Compound & System & Theory & Remark & Result \\
\hline
Al-for-Si substitution at the CSL interface of tetragonal MoSi$_2$(110) and TiN(111) (N-terminated) & ground-state solute site, one solute per 0.71 nm² of interface, lattice-matched at 4:9 surface cells with a 0.1° twist, TiN strained by 0.9% and 0.6% & DFT (r2SCAN) & an idealized interface, with no sites tried inside the TiN & closest Al-N separation at the solute atom 1.93 Å; closest Al-Mo separation at the solute atom 2.54 Å; Bader charge of solute Al 2.17 e; Hirshfeld-partitioned magnetic moment of solute Al 0.00 μB; Voronoi atomic volume of segregated Al 12.9 Å^3 \\
substitutional Al on Ta sites at the (11$\bar{2}$1) twin boundary of WC-type TaN & energetically preferred site, 0.66 nm² of boundary area per solute atom & DFT (r2SCAN) & - & closest Al-N separation at the solute atom 1.97 Å; Bader charge of solute Al 2.04 e; Hirshfeld-partitioned magnetic moment of solute Al 0.00 μB; Voronoi atomic volume of segregated Al 12.0 Å^3 \\